ZnIn2TiN4 (No. 31)
functional: HSE06
calculated least direct gap: 3.10 eV
calculated band gap with spin-orbit coupling: 2.74 eV
density: 6.06 g/cm³
energy above competing phases: 57 meV/atom

RuOF2 (No. 65)
functional: HSE06
calculated least direct gap: 2.25 eV

TlBeAlO4 (No. 62)
functional: HSE06
calculated least direct gap: 2.84 eV
calculated band gap with spin-orbit coupling: 2.84 eV

BaTe (No. 194)
functional: HSE06
calculated least direct gap: 2.53 eV
calculated band gap with spin-orbit coupling: 1.99 eV

LaDyAl2O6 (No. 31)
functional: SCAN
remark: 4f levels left out
calculated least direct gap: 5.32 eV

ordered Mg0.75Cd0.25S (No. 65)
functional: HSE06
calculated least direct gap: 2.74 eV

Pr3VO7 (P63)
functional: HSE06
remark: 4f levels left out
calculated least direct gap: 4.12 eV
calculated band gap with spin-orbit coupling: 4.12 eV

Li3As4O12 (P-1)
functional: r2SCAN
calculated least direct gap: 0.85 eV
calculated band gap with spin-orbit coupling: 0.83 eV